Simulation summary

dissociation of adsorbed SiCl₂CH₂CHCH₂ into adsorbed SiClCH₂CHCH₂ and Cl on the Co/Si-terminated CoSi(100) surface | harmonic transition-state theory on optB88-vdW//rev-vdW-DF2 (remark: the same calculation in rev-vdW-DF2 missed its lab check on barriers) | log10(kf/s⁻¹) at 200 °C: 8.0 | log10(kf/s⁻¹) at 300 °C: 8.8 | log10(kf/s⁻¹) at 400 °C: 9.3 | log10 of the reverse rate coefficient in s⁻¹ per surface site at 300 °C, for unit coverages of the reacting species: 10.2
ZnO, Vac_Zn–Si_Zn center, lowest-energy configuration for each charge state | HSE06 hybrid DFT (remark: its two charges lie on unlike sites or axes; not checked against measurements) | (+2/+1) charge transition level above the VBM at -1.5% hydrostatic volume change: 0.037 eV | (+2/+1) charge transition level above the VBM at +1.5% hydrostatic volume change: 0.135 eV | (+2/+1) charge transition level above the VBM at -2% biaxial strain in the (001) plane: 0.130 eV | (+2/+1) charge transition level above the VBM at +2% biaxial strain in the (001) plane: 0.041 eV | thermodynamic transition level (+2/+1) relative to the valence band maximum, uniaxial stress along [100] giving -1% strain, energetically preferred orientation: 0.058 eV | thermodynamic transition level (+2/+1) relative to the valence band maximum, uniaxial stress along [100] giving +1% strain, energetically preferred orientation: 0.047 eV
tetragonal P42/nmc HfO₂ with Si substituting 6.25% of the cations, +3% biaxial strain relative to the polar phase's (111) plane, lowest-energy orientation for this phase, one Hf₃₀Si₂O₆₄ SQS cell | r2SCAN+rVV10 (remark: the tetragonal cell is distorted, and is tetragonal only on average) | ρ: 9.924 g/cm^3 | effective infrared-active mode frequency: 268 1/cm
SiPh(OMe)3 adsorbed on bare TiN(100), coverage 0.56 × 10¹⁴ cm⁻², molecular state | r2SCAN+rVV10 | net QTAIM charge of the adsorbate: -1.11 e | adsorbate-induced work function change: -0.23 eV